Computed values

crystal, symmetry, theory, result
Au3 In1 Sb2, No. 139, r2SCAN, nearest-neighbour bond length d(Au–Sb) 2.74 Å; nearest-neighbour bond length d(Au–In) 2.81 Å
B4 Nb1 Ta2 Zr1, No. 25, r2SCAN, shortest B–B bond length 1.86 Å; nearest-neighbour bond length d(Ta–B) 2.39 Å; nearest-neighbour bond length d(Nb–B) 2.42 Å; nearest-neighbour bond length d(Zr–B) 2.48 Å
Ag1 Br6 Co2 Cs1, No. 15, r2SCAN+U+rVV10, nearest-neighbour bond length d(Co–Br) 2.37 Å; nearest-neighbour bond length d(Ag–Br) 2.84 Å; nearest-neighbour bond length d(Cs–Br) 3.53 Å
H10 Ti4 V1, No. 87, r2SCAN, nearest-neighbour bond length d(V–H) 1.87 Å; nearest-neighbour bond length d(Ti–H) 1.90 Å
Ga1 Mn1 Pd3, No. 15, r2SCAN, nearest-neighbour bond length d(Pd–Ga) 2.58 Å; nearest-neighbour bond length d(Mn–Pd) 2.60 Å
Au5 Ca3 Ga6, No. 59, r2SCAN, nearest-neighbour bond length d(Au–Ga) 2.62 Å; nearest-neighbour bond length d(Ca–Ga) 3.09 Å; nearest-neighbour bond length d(Ca–Au) 3.10 Å
Pd1 Zn5, No. 59, r2SCAN, shortest Zn–Zn bond length 2.67 Å; nearest-neighbour bond length d(Pd–Zn) 2.68 Å
As2 Fe1 Rb1 Ru1, No. 119, r2SCAN, nearest-neighbour bond length d(Fe–As) 2.42 Å; nearest-neighbour bond length d(Ru–As) 2.42 Å; nearest-neighbour bond length d(Rb–As) 3.53 Å
C12H12N2O2, No. 14, r2SCAN+rVV10, nearest-neighbour bond length d(H–O) 1.00 Å; nearest-neighbour bond length d(C–H) 1.08 Å; nearest-neighbour bond length d(C–N) 1.34 Å
MnAs2Te4, C2/m, r2SCAN+rVV10, nearest-neighbour bond length d(As–Te) 2.64 Å; nearest-neighbour bond length d(Mn–Te) 2.80 Å
LaSmNI2Br, C2/m, r2SCAN+rVV10, nearest-neighbour bond length d(Sm–N) 2.30 Å; nearest-neighbour bond length d(La–N) 2.47 Å; nearest-neighbour bond length d(Sm–Br) 2.96 Å; nearest-neighbour bond length d(Sm–I) 3.17 Å; nearest-neighbour bond length d(La–I) 3.27 Å
Br8 Cu2 Pd1, No. 12, r2SCAN+rVV10, nearest-neighbour bond length d(Cu–Br) 2.32 Å; nearest-neighbour bond length d(Pd–Br) 2.50 Å
As1 K2 Rb4 Sb1, No. 187, r2SCAN+rVV10, nearest-neighbour bond length d(K–As) 3.46 Å; nearest-neighbour bond length d(K–Sb) 3.46 Å; shortest Rb–Rb bond length 3.55 Å; nearest-neighbour bond length d(Rb–As) 3.60 Å
B1 Br1 O3 Sr2, No. 164, r2SCAN, nearest-neighbour bond length d(B–O) 1.38 Å; nearest-neighbour bond length d(Sr–O) 2.40 Å; nearest-neighbour bond length d(Sr–Br) 3.21 Å
Ra2Pb3O8, C2/m, r2SCAN, nearest-neighbour bond length d(Pb–O) 2.16 Å; nearest-neighbour bond length d(Ra–O) 2.66 Å
La5SnSi2, I4/mcm, r2SCAN, shortest Si–Si bond length 2.59 Å; nearest-neighbour bond length d(La–Si) 3.16 Å; nearest-neighbour bond length d(La–Sn) 3.41 Å